The Be_{Al}–B_{Al} complex in wurtzite aluminum nitride (P6_3mc) (charge 0, spin 1/2, about C1 symmetry, nucleus: Al with 4 N at 1.87 to 1.95 Å, 1.95 Å from the atom with the most spin) was studied in PBEsol on HSE06 geometries, where its aluminum-27 nuclear quadrupole coupling eQV_zz/h equals 5.02 MHz and its spin-up minus spin-down electron count in the atom's Voronoi cell equals 0.001 electrons. The reaction N2H4 → NH2* + NH2* (dissociative adsorption) on bare Cu(111) (0.88 nm² cell) was studied in RPBE//r2SCAN+rVV10 (remark: not checked against measurements), where its reactant adsorption energy (negative if bound) equals 0.05 eV and its E(product) − E(separated reactants) equals -0.73 eV.